{"compound": "V_N+F defect near the interface of a pseudomorphic Al0.25Ga0.75N film on GaN(0001)", "system": "1.6 Å into the Al0.25Ga0.75N from interface 2, the N face, (000-1), of GaN against Al0.25Ga0.75N", "method": "HSE06", "remark": "one site in one model; not checked against measurements", "E_pass (vs. F2 molecules, E_F at GaN midgap, exothermic if negative) [eV]": -4.61, "passivation energy using HF, liberating 1/2 H2, negative when exothermic, with E_F at gap centre of GaN [eV]": -1.70}
{"compound": "•In≡P2O dangling bond with an added F, near the HfO2/InP(001) interface with In termination", "system": "depth 1.0 Å in InP from interface 2, between its lower cation-terminated (001) face and HfO2", "method": "HISS", "remark": "one site in one model; the site was built around H, so may be tight; a lower structure may be missing; the passivant doesn't stay bonded at the defect; the defect moves or rebonds away from this site; its depth differs with its charge; not checked against measurements", "E_pass (vs. F2 molecules, E_F at InP midgap, exothermic if negative) [eV]": -3.43, "passivation energy using HF, liberating 1/2 H2, negative when exothermic, with E_F at gap centre of InP [eV]": -0.39}